{"compound": "Ga5Rh4Ru", "space_group": "C2/m", "method": "PBE", "volume [Å³/atom]": 13.9}
{"compound": "NbTi2Mg2N5", "space_group": "I4_1/a", "system": "no spin", "method": "r2SCAN", "volume [Å³/atom]": 9.9}